* NbSnS4 (space group P-6m2): DFT (LDA) average volume per atom 19.3 Å3/atom